Simulation summary

| crystal | space group | case | functional | remark | result |
|---|---|---|---|---|---|
| rock salt HfC | - | S_C, 1 in every 27 substituted | GGA-PBEsol | - | density of states N(E) averaged over approximately E_F ± 0.4 eV 0.159 states/eV per atom |
| BiSbSeTe2 | Pm, no. 6 | 2D sheet, 2-layer stack | PBE+D3 | doubtful | ionization potential (IP) 4.73 eV |